Calculated properties

When an O atom (bonded to 1 In, 1 Ga and 1 Zn; 3.11 Å from the defect) at an O vacancy (charge 0; the missing O was bonded to 1 In, 1 Ga and 1 Zn; nearest metals Zn at 1.6 Å, Ga at 1.8 Å, In at 2.5 Å, Zn at 2.6 Å and In at 3.1 Å) in amorphous InGaZnO4 with a low mass density of 5.24 g cm⁻³ is calculated with HSE06 on r2SCAN geometries (remark: such values missed their lab check; a learned potential made the glass), the C_Q (e²qQ/h) of ¹⁷O is 5.58 MHz.